Compound, System, Theory, Remark, Optical effective mass along c (undoped host with as many electrons in rigid bands) [m_e], Optical effective mass perpendicular to c (undoped host with as many electrons in rigid bands) [m_e]
InN (P63mc) with Ge on 6.25% of the In sites (2.0×10²¹ cm⁻³), "periodic array of neutral dopants, at the undoped r2SCAN lattice, no spin-orbit coupling", DFT-r2SCAN, the same calculation in HSE06 missed its lab check, 0.549, 0.590